Calculations on a surface Al atom (bonded to F and 4 O, and to F of the adsorbate; 1.8 Å below the adsorbate-free surface's top heavy atom) beside intact adsorbed MoF6 on F-terminated amorphous Al₂O₃ (7.2 F nm⁻²) (θ = 0.90 nm⁻²) with r2SCAN ΔSCF on r2SCAN+rVV10 geometries (remark: its lab check passed, but had no case like this; one small patch, and a learned potential made the glass; the surface is metastable, as it has a lower form; at best metastable, as a reacted form is lower) yield an Al 2p3/2 CLS relative to the substrate component of 0.85 eV, an Al 2p3/2 core-level shift excluding final-state screening, relative to the same line of the substrate of 0.70 eV and a final-state contribution to the Al 2p3/2 core-level shift relative to the substrate peak of 0.15 eV.